Ga5NPAs3(010) slab [Cm], t_film = 3.8 Å by HSEsol => calculated energy gap 2.75 eV
Sc2GeTe4 [P-1], (001) surface, 12.8 Å film by HSE03+SOC => calculated direct gap E_g,dir 1.033 eV